DFT results

- InGaZnO₄ quenched into the amorphous state at 270 K ps⁻¹, O atom (bonded to 2 In and 1 Zn; to 2 In and 2 Zn without the defect; 3.79 Å from the defect) at an O vacancy (charge 0; the missing O was bonded to 1 In, 1 Ga and 2 Zn; nearest metals Zn at 1.7 Å, Zn at 1.7 Å, Ga at 1.7 Å, In at 2.4 Å and In at 3.4 Å): r2SCAN (remark: not checked against measurements; a learned potential made the glass; includes a lasting rearrangement of the glass; with the core hole its sign may differ) initial-state chemical shift of the O 1s binding energy from its mean in the defect-free film -0.83 eV, initial-state ΔBE(O 1s) vs. the same atom without the defect -0.37 eV